At the DFT-PBEsol level, ScAl₂BiO₆ (R3) shows a mean atomic volume of 10.4 Å3/atom.

At the WC level, Pb₃Sn (C2/m) (remark: without LO-TO splitting) shows a highest-frequency Γ mode without LO–TO splitting of 99 cm^-1.

According to WC, Ta₂WAl₉ (Fmmm) (remark: doubtful: it includes the strain energy of another functional's geometry) has an enthalpy of formation of -0.25 eV atom⁻¹.

According to DFT-PBEsol, TiCoZn₂ (Fm3̄m) (on the lattice of TiPdZn2) has a net magnetization of 0.00 Bohr magnetons per atom.

At the PET-OMAD-S (machine-learned potential) level, ScTaMo₂ (P2/m) (+2% biaxial strain in the (001) plane) shows a strain-induced change in total energy of 9.380 meV atom⁻¹ and an average in-plane normal stress (+ tensile, − compressive) of 4.324 GPa.

According to DFT-PBE, HfTaSiGe (Pmm2) has an enthalpy of formation of -0.28 eV atom⁻¹.

At the SevenNet-0 (machine-learned potential) level, BiGaO₃ (I4/mcm) shows a lowest optical-branch frequency at the BZ center (negative for an imaginary mode) of -197.1 cm^-1.

According to DFT-r2SCAN, ordered Ga₀.₇₅Al₀.₂₅P₀.₈₇₅As₀.₁₂₅ (P3m1) has an a-axis lattice constant of 3.865 Å, a cell parameter along the c axis of 25.49 Å, a volumetric mass density of 3.848 g/cm^3 and an average distance from each atom to its closest neighbor of 2.370 Å.

At the DFT-r2SCAN level, TiO2(B) (C2/m) shows an incompressibility of 200 GPa. In the lab, TiO2 (tetragonal) shows a bulk modulus of 215 GPa (single crystal, adiabatic, ultrasonic).

At the TPSS level, ordered Mg₀.₁₂₅Hg₀.₁₂₅Zn₀.₇₅S (P3m1) shows an effective mass of electrons of 0.22 mₑ.

At the DFT-r2SCAN level, HfGe2Si3N8 (C2) (-3% biaxial strain in the (001) plane, other dimensions held) shows a strain-induced change in total energy of 31.54 meV atom⁻¹ and an average in-plane normal stress (+ tensile, − compressive) of -15.88 GPa.

At the DFT-r2SCAN level, GaB₂N₂P (P3m1) shows a mean atomic volume of 9.8 Å3/atom.